First-principles data

| crystal | space group | theory | B0 [GPa] |
|---|---|---|---|
| NiSn2 | #225 | DFT-LDA | 103 |
| NiAl2S4 | #12 | rVV10 | 46 |
| VTi3C2N2 | #123 | DFT (PBEsol) | 298 |
| CsSnFBr2 | #11 | DFT (PBEsol) | 15 |